C6H16Cl6HfN2S2 [P2_1/c] by r2SCAN+rVV10 shifted to the HSE06 gap → optical absorption edge at 1 μm⁻¹ (direct transitions only) 4.99 eV, calculated offset of the absorption onset above the band gap 0.00 eV, optical absorption edge at 10 μm⁻¹ (direct transitions only) 5.14 eV, direct optical absorption coefficient α at λ = 589 nm 0.00 per μm, photovoltaic efficiency limit of a 0.5 μm film from direct optical transitions 0.0 %
KNaSmTaO5 [P4/nmm] by r2SCAN shifted to the HSE06 gap (remark: 4f levels left out) → optical absorption edge at 1 μm⁻¹ (direct transitions only) 6.05 eV, calculated offset of the absorption onset above the band gap 0.97 eV, optical absorption edge at 10 μm⁻¹ (direct transitions only) 6.54 eV, direct optical absorption coefficient α at λ = 589 nm 0.00 per μm, photovoltaic efficiency limit of a 0.5 μm film from direct optical transitions 0.0 %
LaAuS2 [Pc] by r2SCAN+rVV10 shifted to the HSE06 gap → optical absorption edge at 1 μm⁻¹ (direct transitions only) 2.89 eV, calculated offset of the absorption onset above the band gap 0.32 eV, optical absorption edge at 10 μm⁻¹ (direct transitions only) 3.69 eV, direct optical absorption coefficient α at λ = 589 nm 0.00 per μm, photovoltaic efficiency limit of a 0.5 μm film from direct optical transitions 5.1 %
Cs3CePm2S6 [C2/m] by r2SCAN+rVV10 shifted to the HSE06 gap (remark: 4f levels left out) → optical absorption edge at 1 μm⁻¹ (direct transitions only) 3.19 eV, calculated offset of the absorption onset above the band gap 0.43 eV, optical absorption edge at 10 μm⁻¹ (direct transitions only) 5.14 eV, direct optical absorption coefficient α at λ = 589 nm 0.00 per μm, photovoltaic efficiency limit of a 0.5 μm film from direct optical transitions 3.4 %
K2Pd(SCN)4 [P2_1/c] by r2SCAN shifted to the HSE06 gap → optical absorption edge at 1 μm⁻¹ (direct transitions only) 2.96 eV, calculated offset of the absorption onset above the band gap 0.09 eV, optical absorption edge at 10 μm⁻¹ (direct transitions only) 3.62 eV, direct optical absorption coefficient α at λ = 589 nm 0.00 per μm, photovoltaic efficiency limit of a 0.5 μm film from direct optical transitions 4.4 %
Ca3AlN3 [Cmce] by r2SCAN shifted to the HSE06 gap → optical absorption edge at 1 μm⁻¹ (direct transitions only) 3.68 eV, calculated offset of the absorption onset above the band gap 0.37 eV, optical absorption edge at 10 μm⁻¹ (direct transitions only) 4.09 eV, direct optical absorption coefficient α at λ = 589 nm 0.00 per μm, photovoltaic efficiency limit of a 0.5 μm film from direct optical transitions 0.7 %
Sr4Zr3O10 [Pbca] by r2SCAN shifted to the HSE06 gap → optical absorption edge at 1 μm⁻¹ (direct transitions only) 5.56 eV, calculated offset of the absorption onset above the band gap 0.26 eV, optical absorption edge at 10 μm⁻¹ (direct transitions only) 5.92 eV, direct optical absorption coefficient α at λ = 589 nm 0.00 per μm, photovoltaic efficiency limit of a 0.5 μm film from direct optical transitions 0.0 %
RbKPuCl6 [P-31c] by r2SCAN+rVV10 shifted to the HSE06 gap → optical absorption edge at 1 μm⁻¹ (direct transitions only) 3.67 eV, calculated offset of the absorption onset above the band gap 0.79 eV, optical absorption edge at 10 μm⁻¹ (direct transitions only) 4.08 eV, direct optical absorption coefficient α at λ = 589 nm 0.00 per μm, photovoltaic efficiency limit of a 0.5 μm film from direct optical transitions 1.6 %